Calculated properties

1. RhCo (P-6m2), (11-20) surface, 6.5 Å film: PBEsol density of states within about 0.2 eV of the Fermi energy 1.483 states/eV per atom, degree of spin polarisation around EF -32.18 %, largest single-site spin moment (m_max) 1.988 μ_B
2. wilkmanite (Ni3Se4) (C2/m): BLYP density of states within about 0.2 eV of the Fermi energy 0.579 states/eV per atom
3. L12 FePt3 (Pm-3m), neutral Fe vacancy defect, supercell of 32 atoms: BLYP density of states within about 0.4 eV of the Fermi energy 0.996 states/eV per atom, degree of spin polarisation around EF -26.33 %, net spin magnetic moment per cell 28.06 μ_B, largest single-site spin moment (m_max) 3.124 μ_B
4. MnFeB2, (100) film, about 7 Å thick (on the ordered crystal's own axes), with V for the outermost Fe: PBE density of states within about 0.2 eV of the Fermi energy 0.597 states/eV per atom, degree of spin polarisation around EF 8.04 %, largest single-site spin moment (m_max) 3.126 μ_B
5. W2SeTe3 (C2/m), two-dimensional (2D) nanosheet, 2 monolayers: rev-vdW-DF2 ionisation energy 4.71 eV
6. BiPO4 (Cmcm), (001) slab, film 10.8 angstroms in thickness: SevenNet-0 (machine-learned potential) surface formation energy 0.30 J m-2
7. Rh2As (Fm-3m), Sb substituting for As, 25% Sb: WC density of states within about 0.4 eV of the Fermi energy 0.438 states/eV per atom
8. InSb (Pmmn): PBE density of states within about 0.2 eV of the Fermi energy 0.615 states/eV per atom, average Fermi velocity 8.076 10⁵ m/s